Computed values

Task: estimate the PET-OMat-S (machine-learned potential) result for tetragonal Zn3In3LuMg (P-4m2).
Answer: heat of formation -0.1 eV per atom

Q: What does optB88-vdW give for trigonal PtSeTe (P3m1)?
A: The B_0 is 48 GPa.